Computed values

| crystal | symmetry | case | method | remark | result |
|---|---|---|---|---|---|
| Ga2AlSb3 | P3m1 | P3m1 order with 17% unlike pairs | LAK | doubtful: it includes the strain energy of another functional's geometry | formation energy -0.3 eV/atom |
| W2MoN3 | P-6m2 | - | SevenNet-l3i5 (machine-learned potential) | - | shear modulus (Hill average) 98.71 GPa; Young's modulus (Hill average) 272.4 GPa; elastic constant C11 521.1 GPa; elastic constant C12 300.4 GPa; elastic constant C13 282.7 GPa; elastic constant C33 625.5 GPa |